Computed values

1. ZrTaO4 (space group P21/c): HSE06 formation enthalpy -3.12 eV atom⁻¹
2. Sr24Nb15O60(PO4) (space group R3m): r2SCAN formation enthalpy -3.14 eV atom⁻¹
3. HgCu2SiSeS3 (space group Cm): r2SCAN+rVV10 formation enthalpy -0.46 eV atom⁻¹
4. Hg7In32TcSe24 (space group P1): r2SCAN+rVV10 formation enthalpy -0.39 eV atom⁻¹
5. IrCu (space group R-3m): r2SCAN formation enthalpy 0.09 eV atom⁻¹
6. BiHgSb (space group P3m1): r2SCAN formation enthalpy 0.05 eV atom⁻¹
7. BiAsSe3 (space group Pnma): rev-vdW-DF2 formation enthalpy -0.21 eV atom⁻¹
8. rock-salt CrN (space group Fm-3m): r2SCAN formation enthalpy -0.86 eV atom⁻¹ [lab value: formation enthalpy -123.4 kJ/mol]